compound	space group	case	functional	remark	result
H-covered Si(001)-2×1	-	band of the wag of BH2 bonded to two Si (mixed with the antisymmetric Si-B stretch of BH2 bonded to two Si; bend of SiH bonded to B and two Si; one mode per cell) at the reacting site after the step BH3(g) + H* → BH2* + H2(g) (at a surface Si atom), 2.4 nm² cell	r²SCAN+rVV10	the product may have lower forms	share of the named motion in the band 53 %
MoO$_2$Cl$_2$ on Si$_{0.5}$Ge$_{0.5}$(100)-(2×1):Cl, one Cl on every dimer atom	-	coverage 0.82 per nm², reacted: MoO2Cl3 (with Cl from the surface, on Si)	HSE06-D3//r²SCAN+rVV10	not checked against measurements; one random arrangement of the alloy; other products may be lower	reactive adsorption energy from the gas (negative if exothermic) -0.67 eV
monoclinic (P21/c) HfO2 with Sr on 6.25% of the cation sites and compensating vacancies on 3.12% of the O sites	-	clamped to the polar phase's (001) plane at +2% biaxial strain, in its own lowest orientation, one quasi-random Hf30Sr2O62 cell	r²SCAN+rVV10	-	mean Bader charge of Sr 1.59 e; mean Bader charge of Hf 2.71 e; mean Bader charge of O -1.36 e
amorphous In-Ga-Zn oxide (In:Ga:Zn = 3:1:2)	-	O atom (bonded to 4 In at 2.10 to 2.27 Å), defect-free, quenched sample 7	LAK on r²SCAN geometries	such values missed their lab check; a learned potential made the glass	quadrupole coupling C_Q of ¹⁷O 2.10 MHz
the second intermediate in the aqueous oxidation of the Ge-Si bond of Ge(SiH3)(OH)2-SiH3 (a cluster model of SiGe) by H2O2	-	2 further explicit waters, etchant at 1 mol/L, multistep oxidation; at this point: with the bond whole	ωB97M-V/SMD//B3LYP-D4	-	Ge-Si Wiberg bond order (bond to the leaving group) 0.42; intrinsic atomic orbital charge on the central Ge 0.59 e; intrinsic atomic orbital charge on the leaving Si 0.83 e
orthorhombic Mg$_2$Cu	Fddd, no. 70	structure optimized with r2SCAN, axes chosen so that c > b > a	HSE06	-	ballistic conductance per area (across the (001) plane) 0.487 ×10¹⁵ S/m²; ballistic conductance per area (across the (100) plane) 0.596 ×10¹⁵ S/m²; ballistic conductance per area (across the (010) plane) 0.529 ×10¹⁵ S/m²; ballistic conductance per area (across the (110) plane) 0.574 ×10¹⁵ S/m²; ballistic conductance per area (across the (101) plane) 0.591 ×10¹⁵ S/m²; ballistic conductance per area (across the (011) plane) 0.514 ×10¹⁵ S/m²
indium gallium oxide (amorphous, 2 In per 1 Ga)	-	Ga atom (neighbours O at 1.82, 1.86 and 1.96 Å; nearest metal In at 2.84 Å; 2.68 Å from the defect) with the most spin in its sphere at an O vacancy holding one H (charge 0; as H on metal; the missing O was bonded to 2 In and 1 Ga; nearest metals In at 1.9 Å, In at 2.0 Å, Ga at 2.7 Å, In at 3.4 Å and In at 3.6 Å)	LAK on r²SCAN geometries	a learned potential made the glass; it may ionize in a larger cell; this form is never the stable one in HSE06	net s spin on the atom (in its PAW sphere) 0.120 electrons; net p spin on the atom (in its PAW sphere) 0.125 electrons; net d spin on the atom (in its PAW sphere) 0.007 electrons
the reaction Hf(N(CH3)2)2(NH)* + H* → Hf(N(CH3)2)(NH)* + HN(CH3)2* on Hf/N-terminated HfN(100)	-	-	rev-vdW-DF2	this method puts whole depositions too far uphill; the program warned about an electronic state	reaction energy (each species adsorbed separately) 0.95 eV